titanium substituted for iridium at the coincidence interface of IrAl(110) and oxygen-terminated alpha-quartz SiO2(0001), one solute atom per 1.27 nm², matched at 10:6 surface cells, rotated by 0°, SiO2 strained by 1.4% and -0.6%
functional: GGA-PBEsol
remark: the same calculation in r2SCAN missed its lab check; an idealized interface, with no sites tried inside the SiO2; the partner has distorted; the conductor would break within itself first; the fracture surfaces are metastable; the bare oxygen-rich face may have a lower form
Rice-Wang change in the work of separation per solute atom (negative if embrittling) (solute on the IrAl fracture surface): 0.71 eV

phosphorus at the coincidence-lattice interface between the (0001) face of Ru and the (001) face of TiN, one solute atom per 1.01 nm², matched at 16:11 surface cells, rotated by 4.3°, TiN strained by 3.1% and -0.2%
functional: GGA-PBEsol
remark: the same calculation in r2SCAN missed its lab check; an idealized interface, with no sites tried inside the TiN
Rice-Wang change in the work of separation per solute atom (negative if embrittling) (solute on the Ru fracture surface): -0.42 eV

C at the Σ5 (210)[001] symmetric tilt grain boundary in bcc W, one solute atom per 0.90 nm²
functional: r²SCAN
remark: only its sign was checked against measurements
Rice-Wang change in the work of separation per solute atom (negative if embrittling) (solute at its most stable site on either fracture surface): -0.53 eV
change in the work of separation per area (solute at its most stable site on either fracture surface): -0.09 J/m²

interfacial Ge in the Mo(110)/N-TiN(111) coincidence interface (N-terminated TiN), one solute atom per 0.98 nm², matched at 14:13 surface cells, rotated by 0.8°, TiN strained by 0.2% and -2.7%
functional: GGA-PBEsol
remark: the same calculation in r2SCAN missed its lab check; an idealized interface, with no sites tried inside the TiN; the fracture surfaces are metastable
Rice-Wang change in the work of separation per solute atom (negative if embrittling) (solute on the TiN fracture surface): -1.88 eV

Zn at the coincidence interface of Cu(111) with Ti(0001), one solute atom per 0.66 nm², matched at 4:3 surface cells, rotated by 30°, Ti strained by -0.6% and -0.6%
functional: RPBE
remark: the same calculation in r2SCAN missed its lab check; an idealized interface, with no sites tried inside the Ti; the conductor would break within itself first
Rice-Wang change in the work of separation per solute atom (negative if embrittling) (solute on the Cu fracture surface): -0.19 eV

Sn at the Σ13 (31-40) symmetric tilt grain boundary about [0001] in hcp Ru, one solute atom per 0.83 nm²
functional: GGA-PBEsol
remark: only its sign in r2SCAN was checked against measurements
Rice-Wang change in the work of separation per solute atom (negative if embrittling) (solute at its most stable site on either fracture surface): -1.91 eV

substitutional Mn on Sc sites at the Al3Sc(111)/TaN(0001) interface (WC-type TaN, Ta-terminated), one solute atom per 0.87 nm², matched at 1:4 surface cells, rotated by 0°, TaN strained by -1.6% and -1.6%
functional: r²SCAN
remark: this method missed its lab check; an idealized interface, with no sites tried inside the TaN; the host has moments that may be an artifact; the conductor would break within itself first
Rice-Wang change in the work of separation per solute atom (negative if embrittling) (solute on the TaN fracture surface): 1.41 eV
change in the work of separation per area (solute on the TaN fracture surface): 0.26 J/m²

Ru occupying W sites at the coincidence-lattice interface of tetragonal WSi2(110) against N-terminated TiN(111), one solute atom per 0.71 nm², matched at 4:9 surface cells, rotated by 0.2°, TiN strained by 1.2% and 0.4%
functional: GGA-PBEsol
remark: the same calculation in r2SCAN missed its lab check; an idealized interface, with no sites tried inside the TiN; the fracture surfaces are metastable
Rice-Wang change in the work of separation per solute atom (negative if embrittling) (solute on the WSi2 fracture surface): -0.28 eV

Mn-for-Si substitution at the Si-terminated CoSi2(111)/N-terminated TaN(0001) (WC-type) CSL interface, one solute atom per 0.86 nm², matched at 7:12 surface cells, rotated by 10.9°, TaN strained by -2.2% and -2.2%
functional: GGA-PBEsol
remark: the same calculation in r2SCAN missed its lab check; an idealized interface, with no sites tried inside the TaN; a lower structure may exist; the clean interface may be only metastable; the conductor would break within itself first; the fracture surfaces are metastable
Rice-Wang change in the work of separation per solute atom (negative if embrittling) (solute on the CoSi2 fracture surface): -0.22 eV

interfacial Fe in the Cu(111)/Ti-TiN(111) coincidence interface (Ti-terminated TiN), one solute atom per 0.66 nm², matched at 4:3 surface cells, rotated by 30°, TiN strained by -2.4% and -2.4%
functional: GGA-PBEsol
remark: the same calculation in r2SCAN missed its lab check; an idealized interface, with no sites tried inside the TiN; the conductor would break within itself first
Rice-Wang change in the work of separation per solute atom (negative if embrittling) (solute on the TiN fracture surface): 0.69 eV

Zn at the coincidence interface of Cu(111) with C-terminated 3C-SiC(-1-1-1), one solute atom per 0.72 nm², matched at 13:9 surface cells, rotated by 13.9°, SiC strained by -1.4% and -1.4%
functional: RPBE
remark: the same calculation in r2SCAN missed its lab check; an idealized interface, with no sites tried inside the SiC
Rice-Wang change in the work of separation per solute atom (negative if embrittling) (solute on the Cu fracture surface): -0.14 eV

Zn at the Σ13 (510)[001] symmetric tilt grain boundary in fcc Cu, one solute atom per 0.98 nm²
functional: r²SCAN
remark: only its sign was checked against measurements
Rice-Wang change in the work of separation per solute atom (negative if embrittling) (solute left where the cleavage finds it): -0.05 eV
change in the work of separation per area (solute left where the cleavage finds it): -0.01 J/m²